Simulation summary

Formula	Symmetry	Theory	Remark	E_mix (ref. B5N3P2 and B5N3As2, both Cm) [meV per atom]
B5N3AsP	Amm2	BEEF-vdW	doubtful: it includes the strain energy of another functional's geometry	17.04